First-principles data

Formula & Space group & Case & Functional & Remark & Result \\
\hline
tetragonal Zr$_2$TaFe (110) & P4mm & 8.8 Å thick film & r²SCAN & - & density of states N(E) averaged over approximately E$_F$ ± 0.2 eV 0.703 states/eV per atom; spin polarization near E$_F$ -11.42 %; max. atomic spin moment m$_s$ 2.076 μB \\
cation-ordered rocksalt Li$_3$NbO$_4$ & - & Ag$_{Li}$, site fraction 1/12 & LDA & - & calculated widest band gap in the vicinity of the Fermi level 2.822 eV; calculated energy gap between occupied and unoccupied states 2.822 eV \\
tetragonal Co$_3$Si & I4/mmm & - & BLYP & - & density of states N(E) averaged over approximately E$_F$ ± 0.2 eV 1.199 states/eV per atom; average electron speed at the Fermi level 2.112 10⁵ m/s; spin polarization near E$_F$ -33.37 %; max. atomic spin moment m$_s$ 1.175 μB \\
triclinic BaVSn$_2$F$_8$ (110) & P$\bar{1}$ & 10.4 Å thick film & HISS & doubtful: the run may have ended in a false, metastable or unconverged electronic or spin state & WF 3.4 eV \\
tetragonal RuRh$_2$Co (110) & P4/mmm & 3.7 Å thick film & GGA-PBEsol & - & WF 5.1 eV \\
cubic BeZn$_3$Se$_4$ & P$\bar{4}$3m & - & GGA-PBEsol & - & atomic volume 21 Å^3/atom \\
cubic Nb$_6$IrAu & Pm$\bar{3}$ & - & HSE & - & calculated electronic band gap 0.0 eV \\
trigonal Ru$_2$RhCo$_5$ & P3m1 & - & SCAN+rVV10 & - & density of states N(E) averaged over approximately E$_F$ ± 0.4 eV 1.006 states/eV per atom; spin polarization near E$_F$ -22.60 %; max. atomic spin moment m$_s$ 1.979 μB \\
rhombohedral CsTcCl$_6$ & R$\bar{3}$m & V$_{Tc}^{0}$, 32-atom supercell, referenced to the pure elements & r²SCAN & - & defect formation energy 9.1 eV \\
rhombohedral Al$_5$PAsSb$_3$ & R3m & - & TPSS & - & calculated electronic band gap 0.6 eV \\
monoclinic Bi$_2$Sb$_2$STe$_5$ & P2/m & - & HSE06+D3 & - & electron effective mass 0.11 m_e \\
Ag2SiSeTe2 & Cm & Sn substituting for Si, 1 in 6 & r²SCAN & - & unit-cell edge length a 7.531 Å; b lattice parameter 13.22 Å; lattice parameter c 6.974 Å; average distance from the dopant site to its 4 nearest neighbors 2.690 Å; ΔV$_{atom}$/V$_{atom}$ 1.788 % \\